[ωB97X-D3(BJ)] gaseous IrOBr4, name: tetrabromooxoiridium: largest Br–Ir–O bond angle = 117 °